According to PBEsol, a 5-atom W cluster on the bare GaN(10-10) surface (lowest form found, unreacted with the surface) (remark: the same calculation in r2SCAN+rVV10 missed its lab check; a larger cell may hold a lower, longer shape; rests on an intact structure that is metastable against reacting with the surface) has a cluster binding energy per atom vs. separated adatoms on the surface (positive = bound) of 1.52 eV, an energy to remove one atom from the cluster as an isolated adatom of 2.34 eV, a formation energy per atom with respect to bulk metal of 2.69 eV, an average binding energy per atom of the supported cluster, free-atom reference (positive = bound) of 6.45 eV and a ΔE of fission into supported clusters of size 3 and 2 of 2.95 eV.

According to r2SCAN+rVV10, a 2-atom Zn cluster on the bare AlN(10-10) surface (lowest form found, unreacted with the surface) (remark: this method missed its lab check) has a cluster binding energy per atom vs. separated adatoms on the surface (positive = bound) of -0.02 eV, an energy to remove one atom from the cluster as an isolated adatom of -0.05 eV, a formation energy per atom with respect to bulk metal of 0.63 eV and an average binding energy per atom of the supported cluster, free-atom reference (positive = bound) of 1.05 eV.

According to r2SCAN+rVV10, tungsten cluster containing 2 atoms, supported on ruthenium(0001) (lowest form found, unreacted with the surface) (remark: this method missed its lab check) has a cluster binding energy per atom vs. separated adatoms on the surface (positive = bound) of -0.13 eV, an energy to remove one atom from the cluster as an isolated adatom of -0.25 eV, a formation energy per atom with respect to bulk metal of 1.64 eV and an average binding energy per atom of the supported cluster, free-atom reference (positive = bound) of 6.71 eV.

According to rev-vdW-DF2, a 5-atom Nb cluster on monolayer WSe2 (lowest form found, unreacted with the surface) (remark: the same calculation in r2SCAN+rVV10 missed its lab check) has a cluster binding energy per atom vs. separated adatoms on the surface (positive = bound) of 2.78 eV, an energy to remove one atom from the cluster as an isolated adatom of 4.09 eV, a formation energy per atom with respect to bulk metal of 2.57 eV and a ΔE of fission into supported clusters of size 3 and 2 of 4.82 eV.

At the HSE06+D3(BJ)//r2SCAN+rVV10 level, a 4-atom W cluster on α-cristobalite SiO2(101) with 4.9 F per nm² (lowest form found, unreacted with the surface) (remark: the same calculation in r2SCAN+rVV10 missed its lab check; a much lower form may have been missed; rests on an intact structure that is metastable against reacting with the surface) shows a cluster binding energy per atom vs. separated adatoms on the surface (positive = bound) of 3.17 eV, an average binding energy per atom of the supported cluster, free-atom reference (positive = bound) of 3.52 eV and a ΔE of fission into supported clusters of size 2 and 2 of 5.33 eV.

At the HSE06+D3(BJ)//r2SCAN+rVV10 level, an adsorbed platinum cluster of 2 atoms on clean monoclinic HfO$_2$(-111) (lowest form found, unreacted with the surface) (remark: the same calculation in r2SCAN+rVV10 missed its lab check; rests on an intact structure that is metastable against reacting with the surface; a lower structure may have been missed) shows a cluster binding energy per atom vs. separated adatoms on the surface (positive = bound) of 0.68 eV and an energy to remove one atom from the cluster as an isolated adatom of 1.36 eV.

According to PBEsol, a 6-atom Rh cluster on θ-TaN(0001), with a full layer of NH in the places of the next N (lowest form found, unreacted with the surface) (remark: the same calculation in r2SCAN+rVV10 missed its lab check; rests on an intact structure that is metastable against reacting with the surface; an idealized termination) has a cluster binding energy per atom vs. separated adatoms on the surface (positive = bound) of 1.50 eV, an energy to remove one atom from the cluster as an isolated adatom of 2.20 eV, a formation energy per atom with respect to bulk metal of 2.51 eV, an average binding energy per atom of the supported cluster, free-atom reference (positive = bound) of 4.16 eV, a ΔE of fission into supported clusters of size 4 and 2 of 3.98 eV and a ΔE of fission into supported clusters of size 3 and 3 of 4.19 eV.

At the r2SCAN+rVV10 level, Ta_4/h-BN monolayer (lowest form found, unreacted with the surface) (remark: this method missed its lab check) shows a cluster binding energy per atom vs. separated adatoms on the surface (positive = bound) of 3.73 eV, an energy to remove one atom from the cluster as an isolated adatom of 4.48 eV, a formation energy per atom with respect to bulk metal of 3.78 eV, an average binding energy per atom of the supported cluster, free-atom reference (positive = bound) of 4.53 eV and a ΔE of fission into supported clusters of size 2 and 2 of 6.53 eV.

At the RPBE level, Cu_5 cluster on the clean W-terminated WC(0001) surface (lowest form found, unreacted with the surface) (remark: the same calculation in r2SCAN+rVV10 missed its lab check) shows a cluster binding energy per atom vs. separated adatoms on the surface (positive = bound) of 0.17 eV, an energy to remove one atom from the cluster as an isolated adatom of 0.31 eV, a formation energy per atom with respect to bulk metal of -0.04 eV, an average binding energy per atom of the supported cluster, free-atom reference (positive = bound) of 3.08 eV and a ΔE of fission into supported clusters of size 3 and 2 of 0.51 eV.

According to RPBE, a 5-atom Ir cluster on the bare RuAl(110) surface (lowest form found, unreacted with the surface) (remark: the same calculation in r2SCAN+rVV10 missed its lab check; a larger cell may hold a lower, longer shape) has a cluster binding energy per atom vs. separated adatoms on the surface (positive = bound) of 0.55 eV, an energy to remove one atom from the cluster as an isolated adatom of 0.85 eV, a formation energy per atom with respect to bulk metal of 0.67 eV, an average binding energy per atom of the supported cluster, free-atom reference (positive = bound) of 5.86 eV and a ΔE of fission into supported clusters of size 3 and 2 of 0.69 eV.

At the r2SCAN+rVV10 level, an adsorbed indium cluster of 3 atoms on graphene (lowest form found, unreacted with the surface) (remark: this method missed its lab check) shows a cluster binding energy per atom vs. separated adatoms on the surface (positive = bound) of 0.38 eV, an energy to remove one atom from the cluster as an isolated adatom of 0.70 eV and an average binding energy per atom of the supported cluster, free-atom reference (positive = bound) of 1.24 eV.

According to RPBE, Rh_5 on TiN(111) whose next N layer is fully replaced by O (lowest form found, unreacted with the surface) (remark: the same calculation in r2SCAN+rVV10 missed its lab check; rests on an intact structure that is metastable against reacting with the surface; an idealized termination) has a cluster binding energy per atom vs. separated adatoms on the surface (positive = bound) of 1.18 eV, an energy to remove one atom from the cluster as an isolated adatom of 1.46 eV, a formation energy per atom with respect to bulk metal of 2.20 eV, an average binding energy per atom of the supported cluster, free-atom reference (positive = bound) of 2.78 eV and a ΔE of fission into supported clusters of size 3 and 2 of 3.42 eV.

According to PBEsol, the Mo_n cluster (n = 2) on Si$_{0.5}$Ge$_{0.5}$(100)-(2×1) precovered with one H per dimerized surface atom (lowest form found, including any reaction with the surface) (remark: the same calculation in r2SCAN+rVV10 missed its lab check; an atom lies within the surface; includes the cost of raising sunken adatoms to the surface; it reacts with the surface, and a lower structure may well be missing) has a cluster binding energy per atom vs. separated adatoms on the surface (positive = bound) of 1.04 eV.

According to RPBE, a 4-atom Au cluster on Mo(110) (lowest form found, unreacted with the surface) (remark: the same calculation in r2SCAN+rVV10 missed its lab check; a larger cell may hold a lower, longer shape) has a cluster binding energy per atom vs. separated adatoms on the surface (positive = bound) of -0.03 eV, an energy to remove one atom from the cluster as an isolated adatom of -0.01 eV, a formation energy per atom with respect to bulk metal of -0.66 eV, an average binding energy per atom of the supported cluster, free-atom reference (positive = bound) of 3.12 eV and a ΔE of fission into supported clusters of size 2 and 2 of -0.08 eV.

According to rev-vdW-DF2, a 2-atom Rh cluster on bare bixbyite In2O3(111) (lowest form found, including any reaction with the surface) (remark: the same calculation in r2SCAN+rVV10 missed its lab check; it reacts with the surface, and a lower structure may well be missing) has a cluster binding energy per atom vs. separated adatoms on the surface (positive = bound) of 0.79 eV, a formation energy per atom with respect to bulk metal of 2.08 eV and an average binding energy per atom of the supported cluster, free-atom reference (positive = bound) of 4.03 eV.

At the RPBE level, platinum cluster containing 4 atoms, supported on titanium(0001) (lowest form found, unreacted with the surface) (remark: the same calculation in r2SCAN+rVV10 missed its lab check; a larger cell may hold a lower, longer shape; the slab's magnetism may be an artefact) shows a cluster binding energy per atom vs. separated adatoms on the surface (positive = bound) of -0.10 eV, an energy to remove one atom from the cluster as an isolated adatom of -0.24 eV, a formation energy per atom with respect to bulk metal of -1.64 eV, an average binding energy per atom of the supported cluster, free-atom reference (positive = bound) of 6.47 eV and a ΔE of fission into supported clusters of size 2 and 2 of -0.18 eV.